Computed values

| compound | symmetry | system | theory | remark | ΔE_sub [eV] |
|---|---|---|---|---|---|
| Pt2Al3 | P-3m1 | Zn substituting for Al (11-fold site), 1 in 27 | rev-vdW-DF2 | doubtful: it includes the strain energy of another functional's geometry | 0.8 |
| Pb7Se4Te3 | Cm | point defect Cl_Se (site 2 of 4), 1/12 substitution | DFT-HSE06 | doubtful: it includes the strain energy of another functional's geometry | 0.0 |
| TaNbW2 | P4/mmm | point defect Hf_Ta, 1/8 substitution | DFT-PBEsol | - | 0.6 |
| CoPdGe4 | R-3m | point defect Ru_Co, 1/4 substitution | DFT-r2SCAN | - | -0.1 |
| TaFePd14 | P4/mmm | Pt substituting for Pd (site 4 of 5), 1 in 28 | DFT-HSE06 | - | -0.2 |
| Sr2CaO3 | Fddd | point defect Na_Ca, 1/4 substitution | DFT-PBEsol | - | 4.5 |
| CaAgZn4 | F-43m | point defect Sr_Ca, 1/4 substitution | optPBE-vdW | doubtful: it includes the strain energy of another functional's geometry | 0.3 |
| FeAsO4 | C2 | point defect Sn_Fe, 1/4 substitution | DFT-PBEsol | doubtful | -0.1 |